decomposition of chemisorbed or physisorbed CH3C(CH)CH to surface-bound CH3C(C)CH and H on Al/Sc-terminated Al3Sc(111) | harmonic transition-state theory on r2SCAN+rVV10//rev-vdW-DF2 (remark: the same calculation in rev-vdW-DF2 missed its lab check on barriers) | decadic logarithm of the forward rate coefficient in s⁻¹ at 200 °C: -1.7 | decadic logarithm of the forward rate coefficient in s⁻¹ at 300 °C: 1.0 | decadic logarithm of the forward rate coefficient in s⁻¹ at 400 °C: 2.8 | log10 of the reverse rate coefficient in s⁻¹ per surface site at 300 °C, for unit coverages of the reacting species: 4.1
reaction Ti(CH3CH(CH3)O)3N* → Ti(CH3CH(CH3)O)2N* + CH3CH(CH3)O* on N/Ti-terminated TiN(100) | harmonic transition-state theory on rev-vdW-DF2 (remark: this method missed its lab check on barriers) | decadic logarithm of the forward rate coefficient in s⁻¹ at 200 °C: 1.2 | decadic logarithm of the forward rate coefficient in s⁻¹ at 300 °C: 3.3 | decadic logarithm of the forward rate coefficient in s⁻¹ at 400 °C: 4.7 | log10 of the reverse rate coefficient in s⁻¹ per surface site at 300 °C, for unit coverages of the reacting species: 8.1
cleavage of adsorbed CH3CHCH3 into adsorbed CH3CCH3 and one H adatom on the Si-terminated (021) face of TiSi2 in the C49 structure (lattice constants ordered a < c < b) | harmonic transition-state theory on RPBE//rev-vdW-DF2 (remark: the saddle has no imaginary mode on a rigid slab) | decadic logarithm of the forward rate coefficient in s⁻¹ at 200 °C: 1.3 | decadic logarithm of the forward rate coefficient in s⁻¹ at 300 °C: 3.3 | decadic logarithm of the forward rate coefficient in s⁻¹ at 400 °C: 4.7 | log10 of the reverse rate coefficient in s⁻¹ per surface site at 300 °C, for unit coverages of the reacting species: 8.9
CCCCC* dissociation to CCC* + C2* on TaSi2(10-12)-Si | harmonic transition-state theory on r2SCAN+rVV10//rev-vdW-DF2 (remark: the same calculation in rev-vdW-DF2 missed its lab check on barriers; the surface itself rearranges) | decadic logarithm of the forward rate coefficient in s⁻¹ at 200 °C: 4.6 | decadic logarithm of the forward rate coefficient in s⁻¹ at 300 °C: 6.2 | decadic logarithm of the forward rate coefficient in s⁻¹ at 400 °C: 7.3 | log10 of the reverse rate coefficient in s⁻¹ per surface site at 300 °C, for unit coverages of the reacting species: 2.5
H-transfer step from adsorbed CH2OH to the Rh(211) surface, CH2OH* → CHOH* + H* | harmonic transition-state theory on optB88-vdW//rev-vdW-DF2 (remark: the same calculation in rev-vdW-DF2 missed its lab check on barriers) | decadic logarithm of the forward rate coefficient in s⁻¹ at 200 °C: 11.0 | decadic logarithm of the forward rate coefficient in s⁻¹ at 300 °C: 11.4 | decadic logarithm of the forward rate coefficient in s⁻¹ at 400 °C: 11.7 | log10 of the reverse rate coefficient in s⁻¹ per surface site at 300 °C, for unit coverages of the reacting species: 7.2
decomposition of adsorbed Al(N(CH3)2)3I to adsorbed Al(N(CH3)2)3 and an adsorbed I atom on the Al-terminated (001) surface of θ-CuAl2 | harmonic transition-state theory on RPBE//rev-vdW-DF2 | decadic logarithm of the forward rate coefficient in s⁻¹ at 200 °C: 7.7 | decadic logarithm of the forward rate coefficient in s⁻¹ at 300 °C: 8.7 | decadic logarithm of the forward rate coefficient in s⁻¹ at 400 °C: 9.4 | log10 of the reverse rate coefficient in s⁻¹ per surface site at 300 °C, for unit coverages of the reacting species: 4.7
elementary step Mo(CH3C(CH2)(CH3)N)(ads) → Mo(ads) + CH3C(CH2)(CH3)N(ads) on the Mo(110) surface | harmonic transition-state theory on rev-vdW-DF2 (remark: this method missed its lab check on barriers; an earlier saddle may be higher) | decadic logarithm of the forward rate coefficient in s⁻¹ at 200 °C: 9.4 | decadic logarithm of the forward rate coefficient in s⁻¹ at 300 °C: 10.0 | decadic logarithm of the forward rate coefficient in s⁻¹ at 400 °C: 10.4 | log10 of the reverse rate coefficient in s⁻¹ per surface site at 300 °C, for unit coverages of the reacting species: 8.3
reaction Ru(C6H6)* + O* → Ru(cyclo[CCHCHCHCHCH])* + OH* on Ru(0001) | harmonic transition-state theory on rev-vdW-DF2 (remark: this method missed its lab check on barriers) | log10 of the forward rate constant in s⁻¹ at 200 °C, per site at unit coverages: -5.4 | log10 of the forward rate constant in s⁻¹ at 300 °C, per site at unit coverages: -2.2 | log10 of the forward rate constant in s⁻¹ at 400 °C, per site at unit coverages: 0.0 | log10 of the reverse rate coefficient in s⁻¹ per surface site at 300 °C, for unit coverages of the reacting species: 2.4
decomposition of chemisorbed or physisorbed Hf(NH2)Br to surface-bound Hf(NH2) and Br on Hf/N-terminated HfN(100) | harmonic transition-state theory on RPBE//rev-vdW-DF2 (remark: the program warned about an electronic state) | decadic logarithm of the forward rate coefficient in s⁻¹ at 200 °C: 2.3 | decadic logarithm of the forward rate coefficient in s⁻¹ at 300 °C: 4.1 | decadic logarithm of the forward rate coefficient in s⁻¹ at 400 °C: 5.4 | log10 of the reverse rate coefficient in s⁻¹ per surface site at 300 °C, for unit coverages of the reacting species: 10.8
the reaction Pt(CH3)* + H* → Pt* + CH4* on Pt(111) | harmonic transition-state theory on RPBE//rev-vdW-DF2 (remark: the saddle is only one stage's, and another may be higher; DFT didn't follow the whole path) | log10 of the forward rate constant in s⁻¹ at 200 °C, per site at unit coverages: 9.1 | log10 of the forward rate constant in s⁻¹ at 300 °C, per site at unit coverages: 9.8 | log10 of the forward rate constant in s⁻¹ at 400 °C, per site at unit coverages: 10.4 | log10 of the reverse rate coefficient in s⁻¹ per surface site at 300 °C, for unit coverages of the reacting species: 10.6
reaction Ru(tmm)* → Ru* + tmm* on Al-terminated RuAl(100), tmm: trimethylenemethane | harmonic transition-state theory on r2SCAN+rVV10//rev-vdW-DF2 (remark: the same calculation in rev-vdW-DF2 missed its lab check on barriers) | decadic logarithm of the forward rate coefficient in s⁻¹ at 200 °C: -7.4 | decadic logarithm of the forward rate coefficient in s⁻¹ at 300 °C: -4.1 | decadic logarithm of the forward rate coefficient in s⁻¹ at 400 °C: -1.7 | log10 of the reverse rate coefficient in s⁻¹ per surface site at 300 °C, for unit coverages of the reacting species: 0.2
the reaction N(CH3)2* → CH3NCH2* + H* on Si-terminated IrSi(011) (axes b < a < c) | harmonic transition-state theory on RPBE//rev-vdW-DF2 | decadic logarithm of the forward rate coefficient in s⁻¹ at 200 °C: 4.6 | decadic logarithm of the forward rate coefficient in s⁻¹ at 300 °C: 5.9 | decadic logarithm of the forward rate coefficient in s⁻¹ at 400 °C: 6.8 | log10 of the reverse rate coefficient in s⁻¹ per surface site at 300 °C, for unit coverages of the reacting species: 10.4
F-transfer step from adsorbed CF3 to the Ir(111) surface, CF3* → CF2* + F* | harmonic transition-state theory on optB88-vdW//rev-vdW-DF2 (remark: the same calculation in rev-vdW-DF2 missed its lab check on barriers) | decadic logarithm of the forward rate coefficient in s⁻¹ at 200 °C: 9.3 | decadic logarithm of the forward rate coefficient in s⁻¹ at 300 °C: 9.8 | decadic logarithm of the forward rate coefficient in s⁻¹ at 400 °C: 10.2 | log10 of the reverse rate coefficient in s⁻¹ per surface site at 300 °C, for unit coverages of the reacting species: 10.9
BN(C(CH3)(NCH3))(CH3)_ad → Me-amd_ad + B_ad at the copper (111) surface, Me-amd: N,N'-dimethylacetamidinate | harmonic transition-state theory on r2SCAN+rVV10//rev-vdW-DF2 (remark: the same calculation in rev-vdW-DF2 missed its lab check on barriers) | decadic logarithm of the forward rate coefficient in s⁻¹ at 200 °C: -8.4 | decadic logarithm of the forward rate coefficient in s⁻¹ at 300 °C: -4.8 | decadic logarithm of the forward rate coefficient in s⁻¹ at 400 °C: -2.2 | log10 of the reverse rate coefficient in s⁻¹ per surface site at 300 °C, for unit coverages of the reacting species: 9.9
NH3* + I* → NH2* + HI* on the Si-terminated (10-11) surface of hexagonal MoSi2 | harmonic transition-state theory on rev-vdW-DF2 (remark: this method missed its lab check on barriers; the surface itself rearranges) | log10 of the forward rate constant in s⁻¹ at 200 °C, per site at unit coverages: -1.6 | log10 of the forward rate constant in s⁻¹ at 300 °C, per site at unit coverages: 1.0 | log10 of the forward rate constant in s⁻¹ at 400 °C, per site at unit coverages: 2.8
the reaction cyclo[C(CH2CH3)CH2CH2CH2CH2]* → cyclo[C(CH2CH3)CH2CH2CH2CH]* + H* on Ni(111) | harmonic transition-state theory on RPBE//rev-vdW-DF2 | decadic logarithm of the forward rate coefficient in s⁻¹ at 200 °C: 7.6 | decadic logarithm of the forward rate coefficient in s⁻¹ at 300 °C: 8.6 | decadic logarithm of the forward rate coefficient in s⁻¹ at 400 °C: 9.2 | log10 of the reverse rate coefficient in s⁻¹ per surface site at 300 °C, for unit coverages of the reacting species: 5.7
cleavage of fluorine from surface-bound SiCl2F, with SiCl2 and F both staying adsorbed, on CoSi2(111) terminated by silicon | harmonic transition-state theory on rev-vdW-DF2 (remark: this method missed its lab check on barriers) | decadic logarithm of the forward rate coefficient in s⁻¹ at 200 °C: 6.6 | decadic logarithm of the forward rate coefficient in s⁻¹ at 300 °C: 7.6 | decadic logarithm of the forward rate coefficient in s⁻¹ at 400 °C: 8.4 | log10 of the reverse rate coefficient in s⁻¹ per surface site at 300 °C, for unit coverages of the reacting species: 10.2
reaction iPr-dad* → CH3CH(CH3)NCHCHNC(CH3)CH3* + H* on Al/Ni-terminated NiAl(110), iPr-dad: 1,4-diisopropyl-1,4-diazabutadiene | harmonic transition-state theory on rev-vdW-DF2 (remark: this method missed its lab check on barriers) | decadic logarithm of the forward rate coefficient in s⁻¹ at 200 °C: 6.7 | decadic logarithm of the forward rate coefficient in s⁻¹ at 300 °C: 7.8 | decadic logarithm of the forward rate coefficient in s⁻¹ at 400 °C: 8.5 | log10 of the reverse rate coefficient in s⁻¹ per surface site at 300 °C, for unit coverages of the reacting species: 7.8 | log10 of the reactive sticking probability at 300 °C: 0.0
NH3* + Cl* → NH2* + HCl* on RhAl(110) (Al/Rh termination) | harmonic transition-state theory on optB88-vdW//rev-vdW-DF2 (remark: the same calculation in rev-vdW-DF2 missed its lab check on barriers; only an estimate, as no saddle converged) | log10 of the forward rate constant in s⁻¹ at 200 °C, per site at unit coverages: -1.8 | log10 of the forward rate constant in s⁻¹ at 300 °C, per site at unit coverages: 0.6 | log10 of the forward rate constant in s⁻¹ at 400 °C, per site at unit coverages: 2.3 | log10 of the reverse rate coefficient in s⁻¹ per surface site at 300 °C, for unit coverages of the reacting species: 10.4
the reaction Ta(N(CH3)2)2N* + H* → Ta(N(CH3)2)N* + HN(CH3)2* on N-terminated ε-TaN(10-11) | harmonic transition-state theory on optB88-vdW//rev-vdW-DF2 (remark: the same calculation in rev-vdW-DF2 missed its lab check on barriers; the saddle is only one stage's, and another may be higher; DFT didn't follow the whole path) | log10 of the forward rate constant in s⁻¹ at 200 °C, per site at unit coverages: -11.8 | log10 of the forward rate constant in s⁻¹ at 300 °C, per site at unit coverages: -7.3 | log10 of the forward rate constant in s⁻¹ at 400 °C, per site at unit coverages: -4.2 | log10 of the reverse rate coefficient in s⁻¹ per surface site at 300 °C, for unit coverages of the reacting species: 4.5
cleavage of hydrogen from surface-bound CH3C, with CH2C and H both staying adsorbed, on Mo5Si3(110) terminated by silicon | harmonic transition-state theory on optB88-vdW//rev-vdW-DF2 (remark: the same calculation in rev-vdW-DF2 missed its lab check on barriers) | decadic logarithm of the forward rate coefficient in s⁻¹ at 200 °C: 6.7 | decadic logarithm of the forward rate coefficient in s⁻¹ at 300 °C: 7.7 | decadic logarithm of the forward rate coefficient in s⁻¹ at 400 °C: 8.4 | log10 of the reverse rate coefficient in s⁻¹ per surface site at 300 °C, for unit coverages of the reacting species: 8.0
F-transfer step from adsorbed Zn(C2H5)F to the W(110) surface, Zn(C2H5)F* → Zn(C2H5)* + F* | harmonic transition-state theory on r2SCAN+rVV10//rev-vdW-DF2 (remark: the same calculation in rev-vdW-DF2 missed its lab check on barriers; an adsorbate has partly split; no saddle, as the path falls straight to the products) | decadic logarithm of the forward rate coefficient in s⁻¹ at 200 °C: 12.2 | decadic logarithm of the forward rate coefficient in s⁻¹ at 300 °C: 12.2 | decadic logarithm of the forward rate coefficient in s⁻¹ at 400 °C: 12.2
the reaction SiHCl2* → SiCl2* + H* on Si-terminated ZrSi2(021) (axes c < a < b) | harmonic transition-state theory on optB88-vdW//rev-vdW-DF2 (remark: the same calculation in rev-vdW-DF2 missed its lab check on barriers; the barrier may be too low, as DFT didn't follow the whole path) | decadic logarithm of the forward rate coefficient in s⁻¹ at 200 °C: 7.9 | decadic logarithm of the forward rate coefficient in s⁻¹ at 300 °C: 8.8 | decadic logarithm of the forward rate coefficient in s⁻¹ at 400 °C: 9.4 | log10 of the reverse rate coefficient in s⁻¹ per surface site at 300 °C, for unit coverages of the reacting species: 5.8
reaction Ti(CH3CH(CH2)CH3)(CH3)Cl2* → Ti(CH3C(CH2)CH3)(CH3)Cl2* + H* on Al-terminated γ-TiAl(110) | harmonic transition-state theory on r2SCAN+rVV10//rev-vdW-DF2 (remark: the same calculation in rev-vdW-DF2 missed its lab check on barriers; the slab's lower magnetic state isn't used; further bonds break past the saddle) | decadic logarithm of the forward rate coefficient in s⁻¹ at 200 °C: 4.7 | decadic logarithm of the forward rate coefficient in s⁻¹ at 300 °C: 6.2 | decadic logarithm of the forward rate coefficient in s⁻¹ at 400 °C: 7.3 | log10 of the reverse rate coefficient in s⁻¹ per surface site at 300 °C, for unit coverages of the reacting species: 6.9